Computed values

Crystal; Space group; Method; Result
KPF6; P4/nmm; r²SCAN+rVV10; computed least direct gap 8.53 eV
Br2 Cs1 F1; P21/m, no. 11; r²SCAN+rVV10; formation energy -1.49 eV/atom
As1 B2 K1 O6; Cc, no. 9; r²SCAN; "density 3.55 g/cm³; energy above competing phases 60 meV/atom; cohesive energy 5.38 eV/atom"
Cl6 Fe1 Tl1; R-3, no. 148; r²SCAN+U; computed least direct gap 1.55 eV